Computed values

AgGaO4Sr2 [P4/mmm] / AM05 / theoretical lowest direct band-gap energy E_dir: 1.754 eV
GeIn2O7Si [Cm] / DFT-PBE (remark: doubtful) / directional harmonic mean hole mass ⟨1/m_h*⟩⁻¹: 2.388 m_0
Ga4InN5 [R3m], +3% (0001) biaxial strain / DFT (LDA) (remark: doubtful) / E_strain: 24.71 meV/atom
Ni2PdPtSi4 [Pm], +0.8% (001) biaxial strain / PET-OMat-S (machine-learned potential) / atomic volume: 14 A^3/atom
S2Se [C2], -1% (010) biaxial strain / DFT (LDA) / atomic volume: 21 A^3/atom
Cl2Zn, two-dimensional structure / rSCAN / ionization energy: 8.2 eV
Fe9Pd2Pt [P4/mmm], +1% (001) biaxial strain / MACE-MPA-0 (machine-learned potential) / atomic volume: 13 A^3/atom
FeHf2KO6 [Amm2] / r2SCAN+rVV10 (remark: not the ground state) / net spin moment: 0.5 μ_B/atom